Computed values

r²SCAN+U+rVV10 gives CsVSbI6 in P312 a magnetization M of 0.0 μB/atom. r2SCAN gives Sr2CrNpS6 (strontium chromium neptunium sulfide) in P2_1/c, monoclinic a magnetization M of 0.5 μB/atom. r²SCAN+rVV10 gives Rb3La3NpSe8 in R-3m a magnetization M of 0.0 μB/atom. r2SCAN gives K2Cu3US5 (potassium copper uranium sulfide) in Cmcm, orthorhombic a magnetization M of 0.0 μB/atom. r²SCAN+U predicts that K2Co(OH)6 in R-3, rhombohedral has a magnetization M of 0.0 μB/atom. r2SCAN predicts that the Ir-Pt-Cu compound IrPt2Cu in R-3m, rhombohedral has a magnetization M of 0.0 μB/atom. r2SCAN predicts that Cs2RbPuF6 (cesium rubidium plutonium fluoride) in Fm-3m, cubic has a magnetization M of 0.5 μB/atom. r2SCAN gives SrAlOsO5 (strontium aluminum osmium oxide) in C2/c, monoclinic a magnetization M of 0.0 μB/atom. r2SCAN gives La2PuTaN5 (lanthanum plutonium tantalum nitride) in Cmc2_1, orthorhombic a magnetization M of 0.4 μB/atom. r²SCAN+U gives SrVO3 (strontium vanadium oxide) in P2_1/m, monoclinic a magnetization M of 0.2 μB/atom. r2SCAN predicts that Fe2Si3 (iron silicide) in P-3m1, trigonal has a magnetization M of 0.0 μB/atom. r²SCAN+U gives Rb2CuCdF6 in Cmmm a magnetization M of 0.0 μB/atom. r2SCAN predicts that RbKPt2O4 (rubidium potassium platinum oxide) in Amm2, orthorhombic has a magnetization M of 0.0 μB/atom. r²SCAN+U predicts that Ca2MnInO5 (calcium manganese indium oxide) in P2_1, monoclinic has a magnetization M of 0.0 μB/atom. r2SCAN gives Hf3CrAl3Ge2 (hafnium chromium aluminum germanide) in P-62m, hexagonal a magnetization M of 0.0 μB/atom. r²SCAN+U gives CaFe2O4 in Pnma a magnetization M of 0.0 μB/atom. r²SCAN+rVV10 gives rhenium(IV) bromide (ReBr4) in C2/m, monoclinic a magnetization M of 0.0 μB/atom. r²SCAN+U gives CuMn5(PO4)6 in P1, triclinic a magnetization M of 0.4 μB/atom. r²SCAN+rVV10 gives Rb2TcI2Br4 in C2/m, monoclinic a magnetization M of 0.0 μB/atom. r2SCAN predicts that Fe2TaSi (iron tantalum silicide) in Cmcm, orthorhombic has a magnetization M of 0.0 μB/atom. r²SCAN+U+rVV10 gives K2MnGeCl6 in P-1, triclinic a magnetization M of 0.0 μB/atom. r2SCAN predicts that Mn4Pt15Al in P4/mmm has a magnetization M of 0.9 μB/atom. r2SCAN predicts that η-carbide Mo4Co2C has a magnetization M of 0.3 μB/atom. r2SCAN predicts that the Mn-Au-In compound MnAu14In in Amm2, orthorhombic has a magnetization M of 0.0 μB/atom.